DFT results

HSE06 run on V_O plus 2 N replacing 2 neighboring O, near the a-ZrO2/a-Al2O3 heterointerface, distance from interface 1 into the amorphous Al2O3: 0.1 Å (remark: one site in one model; a metastable level; the defect moves or rebonds away from this site; includes a wider rearrangement of the stack; this method missed its lab check) finished: transition level above valence band of amorphous ZrO2 (+1/0) = 2.33 eV, transition level above valence band of amorphous ZrO2 (-1/-2) = 4.17 eV